Formula  Symmetry  Case  Method  Computed band-gap energy [eV]
Ti2CN  R-3m  constrained to the Zr2CN lattice  PW91  0.00
ordered GeS0.25Se0.5Te0.25  Pm  +1% equibiaxial strain in (001)  PBE0@PBE  1.81